| Compound | Symmetry | System | Functional | Remark | Conduction band minimum below the vacuum level [eV] | observed |
|---|---|---|---|---|---|---|
| SnGeS2Se2 | Pm | ultrathin sheet, number of layers: 1 | PBE0@PBE | doubtful | 4.89 | - |
| beta-NaFeO2-type zinc germanium dinitride | - | (100) surface plane, 10.9 Å slab | PBEsol | - | 4.51 | - |
| Si3N4 | - | (0001) film, about 7 Å thick, with Sb for the outermost N | PBE+D3(BJ) | - | 3.73 | - |
| SiGe2N4 | P21/m | (010) surface, 7.6 Å film | PBE+D3 | - | 4.92 | - |
| In3P2As | Imm2 | (010) surface, 12.8 Å film | HSE06 | - | 4.01 | - |
| indium gallium sulfide InGaS2 | R3m | ultrathin sheet, number of layers: 1 | PBEsol | doubtful | 4.62 | - |
| ZrTiO4 | Pmma | (100) surface, 3.9 Å film | PBEsol | - | 4.28 | - |
| scheelite lutetium vanadate | - | (001) surface plane, 11.0 Å slab | SCAN | - | 4.91 | - |
| 2H-copper indium oxide | - | (11-20) surface plane, 6.6 Å slab | LDA | - | 4.61 | - |
| lithium indium ditelluride (LiInTe2) | P3m1 | (11-20) surface plane, 9.0 Å slab | LAK | - | 4.13 | - |
| Bi6Te5SSe3 | - | ultrathin sheet | PBEsol+D3(BJ) | doubtful | 4.83 | - |
| indium(III) arsenide (InAs) | - | (110) thin film, about 9 Å thick, with phosphorus in place of the outermost arsenic | PBEsol | - | 4.23 | - |
| rutile germanium oxide | P42/mnm | (100) surface plane, 11.1 Å slab | PBE | - | 6.58 | - |
| LaSi2NbO8 | I-4m2 | (100) surface plane, 3.4 Å slab | PBE | - | 5.53 | - |
| ScInSb4Se8Br2 | - | sheet | HSE06 | - | 4.06 | - |
| MoSeTe | P-3m1 | ultrathin sheet, layer count 4 | PBEsol | - | 4.49 | - |
| Ga3PAs2 | Imm2 | (100) surface plane, 7.9 Å slab | PBEsol | - | 4.11 | - |
| In5PAs4 | I-4m2 | (100) surface, 4.3 Å film | PBEsol | - | 3.65 | - |
| GeBrI | P3m1 | ultrathin sheet, number of layers: 1 | LDA+SOC | doubtful | 4.03 | - |
| alpha-germanium monotelluride | - | (11-20) surface plane, 10.5 Å slab | PBE | - | 4.20 | GeTe (R3m): electron affinity 4.2 eV (2e+20 carriers per cm³, from Al-Al2O3-GeTe junction, tunnelling) |
| alpha-cristobalite silicon dioxide | P41212 | (001) surface plane, 7.1 Å slab | PBE | - | 4.62 | SiO2 (amorphous): electron affinity 0.9 eV (300 K, approximate) |
| In2O3 | C2/c | (001) surface, 5.3 Å film | PBEsol | - | 5.20 | In2O3 (Ia-3): electron affinity 4.5 eV |
| NaBiS2 | R-3m | (11-20) surface, 8.1 Å film | rSCAN | - | 2.85 | - |
| magnesium cadmium selenide MgCdSe2 | P3m1 | (11-20) surface plane, 4.3 Å slab | AM05 | - | 3.34 | - |